First-principles data

Crystal & System & Theory & Remark & Free-surface minus interface segregation energy per solute atom (Rice-Wang, negative = embrittling), with the solute at its as-cleaved surface site [eV] \\
\hline
Ta segregated at the Σ7 (21$\bar{3}$0)[0001] symmetric tilt grain boundary in hcp Ru & one impurity atom per 0.61 nm² & RPBE & only its sign in r2SCAN was checked against measurements; the host has moments that may be an artifact & 0.63 \\